| Compound | Symmetry | Method | Result |
|---|---|---|---|
| Ac2Na3NpTe6 | C2/m, no. 12 | r2SCAN+rVV10 | n(Ac 6d) per atom summed over filled states 1.9; n(Ac 5f) per atom summed over filled states 0.4; centre of gravity of the occupied Ac 5f states with respect to the top of the valence band -2.45 eV; n(Np 6d) per atom summed over filled states 1.9; n(Np 5f) per atom summed over filled states 4.2; centre of gravity of the occupied Np 5f states with respect to the top of the valence band -0.41 eV |
| FeGdSi | P4/nmm, no. 129 | DFT-r2SCAN | modulus of rigidity 51.8 GPa; modulus of elasticity 129 GPa; lateral contraction ratio ν 0.24; mass density 7.23 g cm⁻³; bulk modulus B 83.3 GPa; universal anisotropy factor AU 1.1 |
| Sc2NiIrIn4 | Amm2 | DFT-r2SCAN | imaginary part of the interband dielectric function at 3 eV 13; imaginary part of the interband dielectric function at 5 eV 8.6 |
| C40 NbSi2 | P6422 | DFT-r2SCAN | imaginary part of the interband dielectric function at 3 eV 21; imaginary part of the interband dielectric function at 5 eV 19 |